freestanding (110)-oriented monoclinic ZrO₂ (P21/c) thin film with a thickness of 3 cation layers, clean surface by one-shot HSE06 on r2SCAN+rVV10 orbitals and geometries (remark: not checked against measurements) => surface energy (mean of both faces) 1.70 J/m², energy relative to the bulk monoclinic (P21/c) phase 1366.1 meV per cation
the reaction Ti(N(CH3)2)2Cl* → Ti(N(CH3)2)2* + Cl* on Si-terminated C54-TiSi2(111) by RPBE//rev-vdW-DF2 => activation barrier from the adsorbed reactant 0.53 eV
β-Si₃N₄ (No. 176), substitutional carbon impurity at the silicon site next to the nitrogen vacancy, defect charge +1, Cs point symmetry by RPBE at r2SCAN's lattice => mean distance from C to 3 N neighbours (for the defect's C) 1.395 Å
MoO2(NH)Cl adsorbed on Mo/N-terminated β-Mo2N(001) by rev-vdW-DF2 (remark: the program warned about an electronic state) => shortest bond from adsorbate Mo to surface Mo 2.71 Å, shortest bond from adsorbate Cl to surface Mo 2.46 Å, shortest bond from adsorbate N to surface Mo 1.96 Å, shortest bond from adsorbate O to surface Mo 1.92 Å, Mo-Cl bond length within the adsorbate 2.59 Å, Mo-N bond length within the adsorbate 1.98 Å
the gas-phase reaction Al(CH3)Br2 → Al(CH3)Br + Br by a collision-limit estimate on PBE0-D3(BJ) with Lindemann falloff (remark: not checked against measurements) => log10 of an upper bound on the rate constant in s⁻¹ (300 °C, in 100 Pa of N2) -20.5
W (No. 229), triaxial tension, σ1 = σ2 = σ3 by DFT (PBEsol) (remark: not checked against measurements; in r2SCAN an instability sets in before the peak) => ideal hydrostatic tensile strength (first peak of the true stress) 54.2 GPa, engineering mean linear strain at the peak stress 16 %
the reaction SiH3F* → SiH3* + F* on Si-terminated MnP-type RhSi(011) (axes b < a < c) by optB88-vdW//rev-vdW-DF2 (remark: the same calculation in rev-vdW-DF2 missed its lab check; only an estimate, as no saddle converged) => activation barrier from the adsorbed reactant 0.18 eV, energy of the transition state relative to the gas-phase reactant -0.39 eV
NH₃OH⁺ = NH₂OH + H⁺ in aqueous solution, ligand, in any protonation state: hydroxylamine by LC-ωPBE-D3(BJ)/SMD//B3LYP-D4 with no outer waters and a literature proton hydration energy (remark: the same calculation in ωB97M-V/SMD missed its lab check; the method's mean absolute error on like measurements is 3.8 log units) => pKa at 25 °C 2.9
one Cs atom on free-standing monolayer 1T-PtS2 with one S vacancy in the upper face, at the transition state for passing through by r2SCAN+rVV10 => deformation energy of the sheet 6.40 eV
gas-phase dissociation SiH2=NH⁺ → SiH2 + NH⁺, parent molecule: silanimine by ωB97M-V//ωB97X-D3(BJ) (remark: not checked against measurements; a ground state's spin is unsure) => dissociation energy at 0 K 8.91 eV
HfNi₃ (No. 194), r2SCAN-optimized geometry by HSE06 hybrid DFT => mean Fermi velocity 5.01 ×10⁵ m/s
H-elimination step cyclo[CH₂CH₂CH₂CH₂CH]* → cyclo[CH₂CH₂CH₂CHCH]* + H* on an Mo(111) slab by rev-vdW-DF2 (remark: not checked against measurements) => reaction energy (each species adsorbed separately) -0.57 eV
low-density amorphous InGaZnO₄ (5.24 g/cm³), O atom (bonded to 2 In, 1 Ga and 1 Zn; 3.88 Å from the defect) at interstitial H (charge +1; as a hydroxyl; nearest metals In at 2.4 Å, In at 2.6 Å, Ga at 2.9 Å, Ga at 3.0 Å and Zn at 3.2 Å) by LAK on r2SCAN geometries (remark: such values missed their lab check; a learned potential made the glass) => quadrupole coupling C_Q of ¹⁷O -1.97 MHz
bare Ru(0001) slab, reaction Hf(NEtMe)4 → C12H31HfN4* + H* (by C-H scission; Hf(NEtMe)4 = tetrakis(ethylmethylamido)hafnium) at a full inhibitor layer of pyridine (bound by pyridine → pyridine*; 2.5 per nm²), less one molecule per cell,, in-plane cell area 1.57 nm² by r2SCAN+rVV10 => Bader charge of the reacting Ru atom at the transition state 0.05 e, Bader charge of the reacting C atom at the transition state 0.33 e, Bader charge of the reacting H atom at the transition state -0.11 e
the aqueous conversion of [RuF4(H2O)2]⁻ (octahedral, doublet) to [RuF4]⁻ (square planar, quartet), balanced by liquid water by r2SCAN-D4/SMD//B3LYP-D4 with no outer waters (remark: not checked against measurements) => standard Gibbs energy change at 25 °C -12.3 kJ/mol
amorphous phase of In-Ga-Zn-O with 1:2:1 cation stoichiometry, Ga atom (bonded to 4 O at 1.80 to 1.93 Å) (the higher in coupling of 2 such), quenched sample no. 3, free of defects by r2SCAN meta-GGA (remark: such values missed their lab check; a learned potential made the glass) => quadrupole coupling C_Q of ⁷¹Ga 16.9 MHz, field-gradient asymmetry η 0.78